Calculated properties

orthorhombic NbTiB3 [Cmcm, No. 63]; r2SCAN; incompressibility: 267 GPa
tetragonal ZnBeGe2As4 [I-42m, No. 121]; r2SCAN; incompressibility: 74 GPa